formula	space group	case	functional	remark	result
the reaction AlCl2* → AlCl* + Cl* on Al-terminated Al3Ta(110)	-	-	optB88-vdW//rev-vdW-DF2	the same calculation in rev-vdW-DF2 missed its lab check	activation barrier relative to the adsorbed reactant 0.49 eV
an isolated pair of neutral Cl and Se atoms	-	lowest electronic state found, head-on collision, by centre-of-mass energy	scalar-relativistic ωB97M-V	not checked against measurements	distance of closest approach r_0 at E = 1 eV 1.680 Å; distance of closest approach r_0 at E = 3 eV 1.613 Å; distance of closest approach r_0 at E = 10 eV 1.467 Å; distance of closest approach r_0 at E = 30 eV 1.273 Å; distance of closest approach r_0 at E = 100 eV 1.011 Å; distance of closest approach r_0 at E = 300 eV 0.748 Å
the gas-phase dissociative electron attachment e⁻ + n-C4F9 → n-C3F7⁻ + CF2	-	parent molecule: nonafluorobutyl radical	r2SCAN-D4//ωB97X-D3(BJ)	not checked against measurements	thermochemical onset at 0 K 0.62 eV
Re segregated at the Σ9 (221)[1-10] symmetric tilt grain boundary in bcc Mo	-	solute coverage of one atom per 0.89 nm²	DFT (PBEsol)	only its sign in r2SCAN was checked against measurements	Rice-Wang change in work of separation per solute atom, solute left in its as-cleaved position (negative if embrittling) 0.69 eV
aqueous-phase reaction of H3PO4, aided by H3O⁺, with the silicon nitride model compound Si(NHSiH3)2(OH)-NHSiH3 to break the Si–N bond	-	3 more waters included explicitly, 1 mol dm⁻³ etchant with its components already associated, proceeds associatively	ωB97M-V/C-PCM//B3LYP-D4	this method missed its lab check	Gibbs free energy of the reactant complex relative to the separated reactants at 25 °C 15.9 kJ mol⁻¹; Gibbs energy of activation Δ‡G for TS1 measured from the isolated reactants (formation of the Si-O bond, 25 °C) 47.3 kJ mol⁻¹; ΔG(INT1, adduct) at 25 °C relative to separated reactants 17.3 kJ mol⁻¹; ΔG(IM2) relative to isolated reactants (adduct, T = 25 °C) 9.4 kJ mol⁻¹; free energy of the hydrogen-transfer transition state TS2 with respect to the isolated reactants at 25 °C 0.7 kJ mol⁻¹; Gibbs energy of the third reaction intermediate (adduct) minus the summed Gibbs energies of the individual reactants at 25 °C -7.8 kJ mol⁻¹
α-aluminum oxide	-	Si–H defect pair (Si_Al–H_i), charge 0, C1 symmetry, local vibrational mode: the 2nd highest of 3, a bend or wag of H across its bond to Si	DFT (r2SCAN)	the structure may be metastable in r2SCAN	mode frequency (harmonic) 1197 cm⁻¹; ω_harm (defect ²⁸Si → ³⁰Si) 1196 cm⁻¹
amorphous mixed oxide of indium, gallium and zinc in the atomic proportions 2:2:1	-	14 Zn atoms, quenched structure 5, no defects	DFT (r2SCAN)	not checked against measurements; a learned potential made the glass	site-averaged Zn 1s binding energy shift ΔE_B neglecting final-state effects for the 12 atoms with a first coordination shell of 4 O, relative to the overall Zn average 0.04 eV
N2O on the clean bixbyite In2O3(111) surface	-	coverage 0.56 × 10¹⁴ cm⁻², molecular state	RPBE-D3//r2SCAN+rVV10	-	binding energy to the surface (negative if bound) -0.34 eV
initially clean Ag(100) after adsorption of 18.1 Br atoms per nm²	-	reaction Br(g) → Br(surface), 1.33 nm² supercell	r2SCAN+rVV10	this method missed its lab check; a rebuilt layer, which a real surface needn't reach	avg. reaction energy, zero to current coverage -2.58 eV
SiC (silicon carbide)	F-43m	primary knock-on carbon atom, PKA bonded to 4 Si, 184-atom supercell, T = 0 K, recoil about 3° off [-1-1-1] and 3° from the direction to a bonded neighbor, impact parameter 0.1 Å with the Si atom 1.9 Å ahead	r2SCAN molecular dynamics	not checked against measurements; from the kinematics of one head-on collision with a free atom	minimum xenon ion kinetic energy to reach the recoil threshold for any stable defect 146 eV; electron beam energy threshold for any lasting displacement damage 204 keV
the aqueous cleavage of the Ge-Si bond of GeH(GeH3)2-SiH3 (a cluster model of SiGe) by OH⁻	-	3 further explicit waters, etchant at 1 mol/L, direct path with no adduct	ωB97M-V/C-PCM//B3LYP-D4	this method missed its lab check; no saddle was found, so a constrained structure stands in for it	Gibbs free energy change from the isolated reactants to the first transition state, where the germanium–oxygen bond forms and the germanium–silicon bond breaks, at 25 °C 115.1 kJ mol⁻¹
the aqueous conversion of [Hf(C2H4NO2)2(OH)2(H2O)] (pentagonal bipyramidal, singlet, ligand bound by 2 amine N and 2 carboxyl O) to [Hf(C2H4NO2)(C2H5NO2)(OH)3(H2O)] (capped octahedral, singlet, ligand bound by 1 amine N and 2 carboxyl O, protonated at amine N)	-	balanced by liquid water; ligand, in any protonation state: glycinate	ωB97M-V/SMD//B3LYP-D4 with no outer waters	not checked against measurements	ΔG°(25 °C) 20.3 kJ mol⁻¹
Ru(0001) (clean surface)	-	bis(cyclopentadienyl)ruthenium adsorbed, surface cell area 1.01 nm²	r2SCAN+rVV10	crowded by its periodic images; the adsorbed molecule has a nearly broken bond	min. d(Ru···Ru) between adsorbate and surface 2.47 Å; shortest adsorbate–surface C–Ru distance (C of the adsorbate, Ru of the surface) 2.13 Å; largest Ru-C bond stretch on adsorption 111 %; sum of the Bader net atomic charges over the adsorbed molecule -0.47 e
reaction Al(C2H5)(Cp)* → Al(Cp)* + C2H5* on Al-terminated RuAl(100)	-	-	optB88-vdW//rev-vdW-DF2	the same calculation in rev-vdW-DF2 missed its lab check	activation barrier relative to the adsorbed reactant 0.63 eV
bare Cu(111)	-	tetrakis(ethylmethylamido)hafnium adsorbed, 1.48 nm² cell	optB88-vdW//r2SCAN+rVV10	not checked against measurements	molecular adsorption energy, E(surface + molecule) − E(surface) − E(molecule) -1.54 eV
adsorbed CH3CH(CH3)NCH on Al/Co-terminated CoAl(110)	-	-	r2SCAN+rVV10//rev-vdW-DF2	the same calculation in rev-vdW-DF2 missed its lab check; the slab's lower magnetic state isn't used	formation energy E_f with respect to gaseous CH4, NH3 and H2 2.55 eV
Al(C2H5)3(ads) on (Al,Sc)-terminated Al3Sc(111) with preadsorbed Al (16.4 nm⁻²)	-	supercell area of 1.16 nm²	rev-vdW-DF2	the surface itself rearranges; an adsorbed state may be short-lived	net adsorbate charge (Bader partitioning of the electron density) -0.33 e; change in surface work function after adsorption -0.20 eV; highest-frequency harmonic mode of the adsorbate 3012 cm⁻¹
a-InGaO (In:Ga = 3:1)	-	O atom (bonded to 2 In and 1 Ga at 1.84 to 2.18 Å), quenched structure 3, no defects	LAK on r2SCAN geometries	such values missed their lab check; a learned potential made the glass	nuclear quadrupole coupling constant C_Q of ¹⁷O 4.20 MHz
O vacancy with added N near the amorphous Al2O3/amorphous InGa3Zn2O8 interface	-	0.4 angstroms inside the Al2O3 (amorphous) from interface 2	HISS	one site in one model; shallow levels aren't counted; includes a wider rearrangement of the stack	thermodynamically stable charge state with E_F at the valence band maximum of amorphous InGa3Zn2O8 4 e; stable defect charge for the Fermi level at the bottom of the conduction band of amorphous InGa3Zn2O8 -1 e
porous OSG (SiCOH) network of composition Si27C18O45H54 with three Si atoms for every two methyl groups	-	reaction Si-O + NH3 → Si-NH2 + H-O of one molecule with one Si-O bond, at the top of the barrier, where Si bonded to 3 O and 1 C is attacked and O bonded to 2 Si (bond angle 128°) leaves, for one 1.64 Å bond chosen for a low TS	r2SCAN+rVV10	the glass is a bond-switching model	imaginary frequency ν‡ with the rest of the glass network frozen 71 cm⁻¹; distance between the attacked Si and the leaving O 2.35 Å; distance between the attacked Si and the N of the molecule 1.88 Å; distance between the attacking molecule's nitrogen and the transferring hydrogen 1.07 Å; r(leaving O···transferred H) 1.58 Å
complexation equilibrium [Mn(H2O)6]²⁺ + NO3⁻ ⇌ [Mn(NO3)(H2O)5]⁺ + H2O in water	-	ligand, in any protonation state: nitrate	PBE0-D3(BJ)/SMD//B3LYP-D4 with 12 explicit outer waters	the same calculation in ωB97M-V/SMD missed its lab check; the method's mean absolute error on like measurements is 2.2 log units	log K for binding at 25 °C 0.4
fluorinated rutile SnO2(110) (9.3 F/nm²)	-	reaction Sn* + 4 F* + 4 HCl(g) → Sn vacancy + SnCl4(g) + 4 HF(g) at a top Sn atom (originally bonded to 5 O and 1 F), 1.29 nm² supercell	HSE06-D3(BJ)//r2SCAN+rVV10	r2SCAN+rVV10 missed its lab check on which materials etch; sensitive to the slab's thickness; the last uptake includes an O atom's return to its site	ΔE_overall per atom removed 3.90 eV
amorphous-phase InGaZnO4	-	In atom (neighbours O at 1.99, 2.12 and 2.20 Å; H at 1.81 Å; nearest metal Ga at 3.17 Å; 1.81 Å from the defect) at an O vacancy holding one H (charge +1; as H on metal; the missing O was bonded to 3 In and 1 Zn; nearest metals In at 2.1 Å, In at 2.3 Å, In at 2.4 Å, Zn at 2.4 Å and Zn at 3.0 Å)	HSE06 ΔSCF on r2SCAN geometries	not checked against measurements; a learned potential made the glass; without the cell's charged background, about 0.2 eV higher per unit of positive charge	In 3d core-level shift (CLS) from the mean In binding energy in the pristine film 0.13 eV
beta-gallium(III) oxide	C2/m	Co in an interstitial position (Co_i)	DFT (r2SCAN)	a lower state may be missing	μ_Co in the PAW sphere at defect charge state q = +3 2.99 Bohr magnetons; μ_Co in the PAW sphere at defect charge state q = +2 2.49 Bohr magnetons; μ_Co in the PAW sphere at defect charge state q = +1 1.90 Bohr magnetons; μ_Co in the PAW sphere at defect charge state q = 0 1.18 Bohr magnetons
gas-phase AsH⁺ production via e⁻ + AsH(OH) → AsH⁺ + OH + 2e⁻	-	-	r2SCAN-D4//ωB97X-D3(BJ)	not checked against measurements	thermochemical onset at 0 K 13.02 eV
antipolar orthorhombic (Pbca) Hf0.5Zr0.5O2 with Si on 6.25% of the cation sites	-	clamped to the polar phase's (001) plane at -2% biaxial strain, in its own lowest orientation, one quasi-random Hf15Zr15Si2O64 cell	DFT-LDA	not checked against measurements	ΔE relative to the polar Pca2_1 film -6.6 meV per formula unit
second transition state in the aqueous cleavage of the Si-C bond of Si(CH2SiH3)2F-CH2SiH3 (a cluster model of SiC or SiCO) by HF	-	3 further explicit waters, etchant at 1 mol/L, associative path; at this point: Si-C breaks and 2 H transfers	ωB97M-V/SMD//B3LYP-D4	-	Si(central)–C(leaving) Wiberg index 0.28; IAO partial charge of the central Si 1.72 e; IAO charge on the leaving C -1.15 e
the gas-phase dissociation SiH2(SiMe3)⁻ → SiH2 + SiMe3⁻	-	-	ωB97M-V//ωB97X-D3(BJ)	not checked against measurements	D(0 K) 3.16 eV
clean TiN(100) surface	-	reaction Si(nPr)Cl3 → Si(nPr)Cl2* + Cl* (Si(nPr)Cl3 = trichloro(propyl)silane), surface cell area 1.16 nm²	RPBE//r2SCAN+rVV10	not checked against measurements	reaction energy from the separated reactants to the adsorbed products -0.11 eV
the reaction SiHCl2* → SiHCl* + Cl* on W(110)	-	-	harmonic transition-state theory on optB88-vdW//rev-vdW-DF2	the same calculation in rev-vdW-DF2 missed its lab check on barriers; the saddle is mainly another motion than the bond's breaking	log₁₀ of the forward rate constant k_f (s⁻¹) at 200 °C 12.1; log₁₀ of the forward rate constant k_f (s⁻¹) at 300 °C 12.2; log₁₀ of the forward rate constant k_f (s⁻¹) at 400 °C 12.2; lg(k_rev/s⁻¹) at 300 °C, site-normalised, unit coverages 3.9
gas-phase dissociative electron attachment e⁻ + BCl2(NMe2) → BCl(NMe2) + Cl⁻	-	-	r2SCAN-D4//ωB97X-D3(BJ)	not checked against measurements	thermochemical onset at 0 K 1.42 eV
the gas-phase reaction Hf(OMe)4 + H2S → Hf(OMe)3(SH) + MeOH	-	-	ωB97M(2)//PBE0-D3(BJ)	not checked against measurements	reaction enthalpy at 298 K 32.9 kJ mol⁻¹